{"compound": "VN", "space_group": "P-6m2", "system": "dissolved Ru, rich limits set by the pure elements or spontaneous vacancies, ignoring other compounds", "method": "RPBE on r2SCAN geometries", "remark": "the same calculation in r2SCAN missed its lab check; this route is in doubt", "equilibrium activation energy for diffusion by the N vacancy mechanism, relative to its most stable site (V-rich limit) [eV]": 6.39, "Q (V_N mechanism, equilibrium, N-rich, from the most stable site) [eV]": 12.23}
{"compound": "titanium nitride TiN", "space_group": "Fm-3m", "system": "solute Ni atoms, chemical potentials bounded by the elemental phases or spontaneous vacancy formation, competing compounds not considered", "method": "r2SCAN meta-GGA", "remark": "this method missed its lab check", "equilibrium activation energy Q for diffusion via N vacancies in the Ti-rich limit, measured from its lowest-energy site [eV]": 2.79, "Q (V_N mechanism, equilibrium, N-rich, from the most stable site) [eV]": 8.70}
{"compound": "HfN", "space_group": "Fm-3m", "system": "dissolved Ru, rich limits set by the pure elements or spontaneous vacancies, ignoring other compounds", "method": "RPBE on r2SCAN geometries", "remark": "the same calculation in r2SCAN missed its lab check", "equilibrium activation energy Q for diffusion via N vacancies in the Hf-rich limit, measured from its lowest-energy site [eV]": 3.26, "Q (V_N mechanism, equilibrium, N-rich, from the most stable site) [eV]": 5.56}
{"compound": "tantalum nitride TaN", "space_group": "P-6m2", "system": "solute Al atoms, chemical potentials bounded by the elemental phases or spontaneous vacancy formation, competing compounds not considered", "method": "optB86b-vdW on r2SCAN geometries", "remark": "the same calculation in r2SCAN missed its lab check; may not be converged with the cell's size; this route is in doubt", "equilibrium activation energy Q for diffusion via N vacancies in the Ta-rich limit, measured from its lowest-energy site [eV]": 9.75, "Q (V_N mechanism, equilibrium, N-rich, from the most stable site) [eV]": 17.76}